DFT results

ordered Hf0.5Zr0.5O2 (Pc), Hf-site Mg complexed with Zr-site La (MgHf–LaZr), ordered alloy by DFT (r2SCAN) (remark: the host may rearrange around La_Zr–Mg_Hf(0); the host may rearrange around La_Zr–Mg_Hf(-1)) => (0/-) thermodynamic transition level above the valence band edge 0.44 eV
LaSb3Te6 (P21/m), interstitial H by r²SCAN+rVV10 with HSE06 band edges => (+/-) thermodynamic transition level above the valence band edge 0.39 eV, (+/-) thermodynamic transition level below the conduction band edge 0.44 eV
Ba2AsSe3Br (Pnma), Se antisite on the Br site (SeBr) by r²SCAN+rVV10 with HSE06 band edges (remark: further charges may be stable) => (0/-) thermodynamic transition level above the valence band edge 0.48 eV, (0/-) thermodynamic transition level below the conduction band edge 2.11 eV
cubic TiSrO3, Sr-site Ru (RuSr) by hybrid DFT (HSE06) (remark: The perfect crystal gains by a distortion that a defect or a carrier set off in the larger supercell, so it is probably unstable at 0 K, and these numbers are for the undistorted form) => (4+/3+) thermodynamic transition level above the valence band edge 0.36 eV, (4+/3+) thermodynamic transition level below the conduction band edge 2.98 eV, (3+/2+) thermodynamic transition level above the valence band edge 0.87 eV, (3+/2+) thermodynamic transition level below the conduction band edge 2.47 eV, (2+/+) thermodynamic transition level above the valence band edge 1.65 eV, (2+/+) thermodynamic transition level below the conduction band edge 1.69 eV
Ag3AsS4 (Pmn2_1), Ag interstitial (Ag_i) by r²SCAN with HSE06 band edges (remark: further charges may be stable) => (+/-) thermodynamic transition level above the valence band edge 1.21 eV, (+/-) thermodynamic transition level below the conduction band edge 0.35 eV
TaScSr2O6 (P2_1/c), Ta-site Ti (TiTa) by r²SCAN with HSE06 band edges (remark: further charges may be stable) => (0/-) thermodynamic transition level above the valence band edge 0.98 eV, (0/-) thermodynamic transition level below the conduction band edge 4.12 eV, (-/2-) thermodynamic transition level above the valence band edge 4.94 eV, (-/2-) thermodynamic transition level below the conduction band edge 0.15 eV
ScAlTeO6 (P-31c), N on O's site by r²SCAN with HSE06 band edges => (3+/2+) thermodynamic transition level above the valence band edge 0.90 eV, (3+/2+) thermodynamic transition level below the conduction band edge 4.39 eV, (0/-) thermodynamic transition level above the valence band edge 2.91 eV, (0/-) thermodynamic transition level below the conduction band edge 2.38 eV
orthorhombic perovskite TmLaO3, La interstitial (La_i) by DD-RSH-CAM (remark: further charges may be stable; 4f levels left out) => (-/3-) thermodynamic transition level above the valence band edge 6.61 eV, (-/3-) thermodynamic transition level below the conduction band edge 1.14 eV